Formula, Symmetry, Functional, net spin moment [μ_B/atom]
Na3HTe, Pnma, r2SCAN, 0.0
Lu2Sc3O7, C2/m, r2SCAN, 0.0
WB, P63/mmc, r2SCAN, 0.0
WTe7O24, P-1, r2SCAN, 0.0